First-principles data

InGaS3 [R3c], (11-20) surface, 12.7 Å film | r2SCAN+D3(BJ)-ATM | EA 5.10 eV
HfSnO4, (010) film, about 10 Å thick ({110} on the underlying tetragonal axes) | PBEsol | EA 5.65 eV
wurtzite H$_{4}$NF(10$\bar{1}$0) surface, d$_{slab}$ = 11.3 Å | r2SCAN+D3(BJ) | EA 0.69 eV
SnPb3Se2Te2 [C2/m], (100) surface, 14.4 Å film | PBEsol | EA 3.66 eV
Na$_{2}$Te, (110) surface slab, ≈8 Å thick, Na → K substitution at the outermost Na sites | PBE+D3(BJ) | EA 1.77 eV
Mg3ZnO4 [R-3m], (11-20) surface, 4.5 Å film | LDA | EA 4.08 eV
Ge$_{2}$Sb$_{2}$Te$_{5}$(010) surface [Cm], d$_{slab}$ = 6.1 Å | PBE | EA 3.78 eV
AlN(110) surface [F$\bar{4}$3m], d$_{slab}$ = 13.9 Å | r2SCAN+rVV10 | EA 2.63 eV; vs experiment: AlN (phase not stated): electron affinity = 1.9 eV (clean surface, approximate)
tetragonal SnO, freestanding sheet, N = 3 layers | LDA | EA 4.26 eV; vs experiment: SnO (P4/nmm): electron affinity = 3.8 eV (printed film about 4 nm thick, UPS)
ordered Sn$_{0.5}$Si$_{0.5}$O$_{2}$(100) surface [P$\bar{4}$2$_{1}$m], d$_{slab}$ = 9.1 Å | LDA | EA 5.93 eV
MgO, (110) surface slab, ~10 Å thick | HSE06@PBE | EA 2.30 eV
MgCd3Te4 [R3m], (11-20) surface, 9.2 Å film | LDA | EA 3.79 eV
Mg$_{2}$SnBr$_{6}$ [C2/m], freestanding sheet, N = 2 layers | HSE06@PBE | EA 3.19 eV
ordered Sc$_{0.5}$In$_{0.5}$N(010) surface [C2/m], d$_{slab}$ = 6.5 Å | LDA | EA 4.41 eV
Ga$_{2}$NAs, (11$\bar{2}$0) surface slab, approximately 7 Å thick, indexed in the ordered unit cell, with Sb on the outermost As sites | LDA | EA 4.40 eV
YScInN$_{3}$(110) surface [I4mm], d$_{slab}$ = 7.1 Å | PBEsol | EA 3.09 eV
Bi$_{2}$Te$_{3}$ [R$\bar{3}$m], freestanding sheet, N = 3 layers | PBE | EA 4.43 eV; vs experiment: Bi2Te3 (R-3m): electron affinity = 5.2 eV
TaNbO$_{5}$(100) surface [Pmn2$_{1}$], d$_{slab}$ = 7.7 Å | PBE | EA 4.04 eV
SrCl$_{2}$(100) surface [Pnnm], d$_{slab}$ = 6.6 Å | HSE06@PBE | EA 2.07 eV
Cd2AsBr(11-20) [P3m1], 9.0 Å thick film | HSE06 | EA 4.02 eV
Sn$_{2}$Pt$_{2}$Se$_{3}$S$_{5}$, freestanding sheet | PBEsol (remark: doubtful) | EA 4.87 eV
ordered GaAs$_{0.5}$Sb$_{0.5}$(010) surface [Pmc2$_{1}$], d$_{slab}$ = 7.3 Å | vdW-DF-cx | EA 3.99 eV
SnGe$_{2}$C$_{3}$(010) surface [Imm2], hydrogen-terminated film, 20.0 Å thick | PBEsol | EA 2.77 eV
SnSb$_{2}$Te$_{4}$ [R$\bar{3}$m], freestanding sheet, N = 2 layers | optB88-vdW | EA 4.54 eV
rutile-type SiO$_{2}$(110) surface, d$_{slab}$ = 8.9 Å | HSE06@PBE | EA 3.50 eV; vs experiment: SiO2 (phase not stated): electron affinity = 0.9 eV
MoSSe [Cm], freestanding sheet, N = 4 layers | HSE06@PBE (remark: doubtful) | EA 3.79 eV
rhombohedral CrBr$_{3}$, freestanding sheet, 1-layer | HSE06 | EA 4.50 eV
Al2TeSe, sheet | HSE06@PBE (remark: doubtful) | EA 3.31 eV
LuInAsCl, neutral In-on-Lu antisite in a sheet, 36-atom cell | WC (remark: doubtful) | EA 4.79 eV
In4Se3 [Pnnm], (110) surface, 9.3 Å film | WC | EA 4.45 eV
ordered Zr$_{0.5}$Ti$_{0.5}$O$_{2}$(100) surface [Pmma], d$_{slab}$ = 5.8 Å | HSE06 | EA 3.65 eV
Ti3SSe5, sheet | PBEsol | EA 5.74 eV